Simulation summary

When an O atom (bonded to 2 Ge at 1.73 to 1.79 Å with an angle of 134°; 3.4 Å from the defect's centre; 0.6 Å into the amorphous GeO2 from the interface) at a Ge dangling bond (backed by three Ge) (charge -1; 0.5 Å into the Ge from the interface) in a stack of GeO2/Ge(110) interface is calculated with HSE06 (remark: one small model of the interface), the ground-state IAO charge of O is -0.82 e.
We ran HSE06 on an O atom (bonded to 2 Si at 1.68 Å with an angle of 158°; 1.2 Å from the defect's centre; 0.5 Å into the Si0.75Ge0.25 from the Si0.75Ge0.25/SiO2 interface at the channel's upper face) at a Si vacancy (charge 0; 1.7 Å into the Si0.75Ge0.25 from the Si0.75Ge0.25/SiO2 interface at the channel's upper face) in a stack of HfO2/SiO2/strained-Si0.75Ge0.25(001) stack (Si in-plane lattice parameter) (remark: one small model of the interface; the alloy is an ordered stand-in; atoms move off their sites) and found that its ground-state IAO charge of O is -0.89 e.
We ran HSE06 on an O atom (bonded to 2 Si at 1.64 to 1.66 Å with an angle of 163°; 3.5 Å from the defect's centre; 1.0 Å into the amorphous SiO2 from the interface at the Si face (0001) of 4H-SiC) at an O vacancy with added F (charge +1; 0.9 Å into the amorphous SiO2 from the interface at the Si face (0001) of 4H-SiC) in a stack of SiO2 on 4H-SiC(0001) and (000-1) (remark: one small model of the interface) and found that its ground-state IAO charge of O is -0.90 e.
When an O atom (bonded to 2 Si at 1.62 to 1.64 Å with an angle of 128°; 4.0 Å from the defect's centre; 1.4 Å into the amorphous SiO2 from the interface at the N face (000-1) of GaN) at an O vacancy (charge +2; 1.3 Å into the amorphous SiO2 from the interface at the N face (000-1) of GaN) in a stack of SiO2/GaN (polar faces) is calculated with HSE06 (remark: one small model of the interface; includes a wider rearrangement of the stack), the ground-state IAO charge of O is -0.90 e.
We ran HSE06 on an O atom (bonded to 1 H at 0.98 Å, 2 Al at 1.97 to 2.08 Å and 1 Ga at 1.98 Å; bonded to the added H; 0.8 Å into the amorphous Al2O3 from the interface at the Ga face (0001) of GaN) at an O vacancy with added 2 H (charge +2; 0.9 Å into the amorphous Al2O3 from the interface at the Ga face (0001) of GaN) in a stack of Al2O3 on (0001)-oriented GaN (remark: one small model of the interface; the glass has partly ordered) and found that its ground-state IAO charge of O is -0.69 e.
When an O atom (bonded to 2 Si at 1.64 to 1.65 Å with an angle of 144°; 2.0 Å from the defect's centre; 0.1 Å into the Si from the Si/SiO2 interface at the channel's upper face) at a Si dangling bond (backed by two Si and one O) with added F (charge 0; 0.1 Å into the amorphous SiO2 from the Si/SiO2 interface at the channel's upper face) in a stack of La-doped HfO2/SiO2 gate stack on Si(001) is calculated with HSE06 (remark: one small model of the interface), the ground-state IAO charge of O is -0.89 e.
When an O atom (bonded to 1 Si at 1.80 Å and 2 Al at 1.84 to 1.95 Å; 1.8 Å from the defect's centre; 1.6 Å into the amorphous Al2O3 from the interface) at a Si dangling bond (backed by two Si and one O) (charge +1; 0.1 Å into the Si from the interface) in a stack of Al2O3/Si(001) interface is calculated with HSE06 (remark: one small model of the interface), the ground-state IAO charge of O is -0.83 e.
We ran HSE06 on an O atom (bonded to 3 Zr at 2.07 to 2.19 Å; 1.6 Å from the defect's centre; 2.6 Å into the amorphous ZrO2 from the interface) at an O vacancy (charge +2; 4.1 Å into the amorphous ZrO2 from the interface) in a stack of a-ZrO2 on a-Al2O3 (remark: one small model of the interface; includes a wider rearrangement of the stack) and found that its ground-state IAO charge of O is -0.79 e.
When an O atom (bonded to 1 Al at 1.76 Å, 1 Ga at 1.85 Å and 1 Mg at 1.99 Å; bonded to the added Mg; 0.5 Å into the amorphous Al2O3 from the interface) at a Ga dangling bond (backed by two As and one O) with Mg in place of the Ga (charge 0; at the interface) in a stack of overlayer of Al2O3 on (001)-oriented GaAs terminated by gallium atoms is calculated with HSE06 (remark: one small model of the interface; includes a wider rearrangement of the stack; atoms move off their sites; the defect has rebonded away from its first site), the ground-state IAO charge of O is -1.00 e.
We ran HSE06 on HSE06+D3(BJ) geometries on an O atom (bonded to 2 Si at 1.61 Å with an angle of 137°; 5.3 Å from the defect's centre; 6.5 Å into the amorphous SiO2 from the interface) at an O vacancy (charge 0; 1.8 Å into the amorphous SiO2 from the interface) in a stack of a-SiO2-coated MoS2 monolayer (remark: one small model of the interface) and found that its ground-state IAO charge of O is -0.91 e.
When an O atom (bonded to 4 La at 2.35 to 2.54 Å; 2.4 Å from the defect's centre; 3.1 Å into the amorphous La2O3 from the interface) at an O vacancy (charge +2; 3.5 Å into the amorphous La2O3 from the interface) in a stack of a-La2O3 on a-HfO2 is calculated with HSE06 (remark: one small model of the interface; includes a wider rearrangement of the stack), the ground-state IAO charge of O is -0.73 e.
We ran HSE06 on an O atom (bonded to 1 Si at 1.71 Å and 3 Hf at 2.26 to 2.33 Å; 2.0 Å into the amorphous HfO2 from the SiO2/HfO2 interface nearest the channel's upper face) in a stack of HfO2/SiO2/strained-Si0.5Ge0.5(001) stack (Si in-plane lattice parameter) (remark: one small model of the interface; the alloy is an ordered stand-in) and found that its ground-state IAO charge of O is -0.85 e.
When an added O atom (bonded to 1 O at 1.45 Å and 1 Si at 1.67 Å with an angle of 106°; 2.2 Å into the amorphous SiO2 from the interface) at interstitial O (charge 0; 2.2 Å into the amorphous SiO2 from the interface) in a stack of a-HfO2 on a-SiO2 is calculated with HSE06 (remark: one small model of the interface), the ground-state IAO charge of O is -0.46 e.
When an O atom (bonded to 2 Al at 1.84 to 2.01 Å and 2 In at 2.06 to 2.29 Å; 4.4 Å from the defect's centre; 0.6 Å into the amorphous In3GaZn2O8 from the interface) at an O vacancy (charge +2; 1.2 Å into the amorphous Al2O3 from the interface) in a stack of a-Al2O3 on a-In3GaZn2O8 is calculated with HSE06 (remark: one small model of the interface; includes a wider rearrangement of the stack), the ground-state IAO charge of O is -0.85 e.
When an O atom (bonded to 1 Si at 1.61 Å and 1 Zr at 1.98 Å with an angle of 145°; 4.9 Å from the defect's centre; 0.4 Å into the amorphous SiO2 from the SiO2/Hf0.5Zr0.5O2 interface nearest the channel's lower face) at interstitial H (charge -1; 2.2 Å into the amorphous SiO2 from the SiO2/Hf0.5Zr0.5O2 interface nearest the channel's lower face) in a stack of Hf0.5Zr0.5O2/SiO2 bilayer on (001) silicon is calculated with HSE06 (remark: one small model of the interface), the ground-state IAO charge of O is -0.87 e.
When an O atom (bonded to 1 O at 1.19 Å; 2.9 Å from the defect's centre; 1.6 Å into the amorphous InGaZnO4 from the interface) at a Ga vacancy with added H (charge +2; spin moment 2 μB; 2.2 Å into the amorphous InGaZnO4 from the interface) in a stack of amorphous SiO2 on amorphous InGaZnO4 (model 2) is calculated with HSE06 (remark: one small model of the interface; includes a wider rearrangement of the stack; atoms move off their sites), the ground-state IAO charge of O is 0.10 e.